OH on Si(111) terminated by one Cl atom per surface Si atom, coverage 0.87 per nm², intact by r²SCAN+rVV10 => ΔE_vac on adsorption -0.22 eV, absolute value of the Hirshfeld magnetic moment on the adsorbate 0.09 Bohr magnetons
Ru(0001) with an adatom, reaction Ru* + 2 HCOOH(g) → Ru(HCOO)2(g) + H2(g) at the added Ru atom (originally bonded to 3 Ru), 1.57 nm² cell by rev-vdW-DF2//r²SCAN+rVV10 (remark: not checked against measurements; its electronic state is in doubt) => total reaction energy per atom removed 2.04 eV
gallium zinc oxide (amorphous, 2 Ga per 1 Zn), Ga atom (bonded to 4 O at 1.80 to 1.90 Å), defect-free, quenched sample 2 by LAK on r²SCAN geometries (remark: such values missed their lab check; a learned potential made the glass) => gallium-71 quadrupolar coupling C_Q -16.1 MHz
4H-SiC (P63mc), Zn on C's site, 4H polytype, hexagonal (h) C site, charge -1, 1 unpaired electron, no free-carrier scattering, 1e20 defects/cm³, 300 K, relaxation-time approximation by r²SCAN + T-matrix and Boltzmann transport (remark: this method missed its lab check on dopants that give free carriers; the defect's scattering is probably a little low; leaves out scattering by the defect's spin or reorientation; rough, as its electronic state depends on the k-points) => phonon frequency at 50% thermal conductivity accumulation 2.4 THz, MFP at the 50% point of the phonon thermal conductivity accumulation function 1100 nm
amorphous InGaZnO_x (In/Ga/Zn molar ratio 3/1/1), In atom (neighbours O at 2.08, 2.11, 2.21, 2.22 and 2.32 Å; nearest metal Zn at 3.19 Å; 2.2 Å from the defect) at an O vacancy (charge +2; the missing O was bonded to 3 In; nearest metals In at 2.2 Å, In at 2.2 Å, In at 2.7 Å, In at 3.4 Å and In at 3.6 Å) by r²SCAN ΔSCF (remark: not checked against measurements; a learned potential made the glass; includes a lasting rearrangement of the glass; without the cell's charged background, about 0.2 eV higher per unit of positive charge) => In 3d binding energy relative to the average for indium in the defect-free film 0.32 eV
gaseous SnCl2(OtBu), name: (tert-butoxo)dichlorotin by r²SCAN-D4//ωB97X-D3(BJ) (remark: not checked against measurements) => ionization energy without geometry relaxation 8.73 eV, vertical EA 2.73 eV, EA_ad 3.59 eV, vertical electron detachment energy of the anion 4.10 eV
interstitial H in a non-crystalline In-Ga-Zn mixed oxide (In:Ga:Zn = 1:1:2 by moles of metal), 162-atom sample no. 6 by DD-PBE0 + transition-state theory with r²SCAN prefactors (remark: a learned potential made the glass; the activation energy is too high, to judge by measurements) => log₁₀ Dq (cm² s⁻¹), q = +1, at 100 °C -18.1, log₁₀ Dq (cm² s⁻¹), q = +1, at 200 °C -14.4, log₁₀ Dq (cm² s⁻¹), q = +1, at 300 °C -12.1, log₁₀ Dq (cm² s⁻¹), q = +1, at 400 °C -10.5
O at a subsurface interstitial site of Cu(111), 2.0 O atoms/nm², most stable site 2.15 to 4.3 Å deep by rev-vdW-DF2 => max. host atom displacement 0.24 angstrom, host strain energy E_strain 0.79 eV
a 6-atom Al cluster on bare monoclinic HfO2(-111), unreacted with the surface by r²SCAN+rVV10 (remark: this method missed its lab check; the flat form isn't level) => energy of the heaped or upright form less the flat-lying form -0.34 eV
BF adsorbed on Mo(321) by optB88-vdW//rev-vdW-DF2 (remark: the same calculation in rev-vdW-DF2 missed its lab check) => formation energy w.r.t. BH₃(g) + HF(g) + H₂(g) -2.70 eV
alpha-quartz SiO₂ (P3₂21, #154), As–O complex (As_{Si}–Oᵢ), charge +1, atom: O with 1 O at 1.48 Å and 1 As at 1.73 Å, part of the defect by HSE06 ΔSCF on r²SCAN geometries (remark: such values missed their lab check) => O 1s core-electron binding energy shift (ΔCEBE) relative to the pristine lattice 3.14 eV
antiparallel bilayer of PtS2 with its upper layer shifted 1/6 of the cell's long diagonal from AbC CbA stacking, under a vertical pressure of 4 GPa, sites lettered from the bottom, anions in capitals, AbC AcB is at 1/3 by r²SCAN+rVV10 (remark: not checked against measurements) => relative enthalpy H_rel (reference: AbC AcB stacking) 186.65 meV per unit cell, spacing of the atomic planes bounding the van der Waals gap 2.963 angstrom, change in electrostatic potential from the bottom vacuum to the top vacuum 34.3 mV